Computed values

formula, space group, functional, energy of formation [eV/atom]
Na4AgAlSn2, C2/m, DFT (PBEsol), -0.14